Computed values

Calculations on Ba4Zn4Ge19 (I-43m, #217) with r²SCAN yield a bulk modulus B of 62 GPa.

Calculations on ScHf3N4 (Pm-3m) with r²SCAN yield a bulk modulus B of 268 GPa.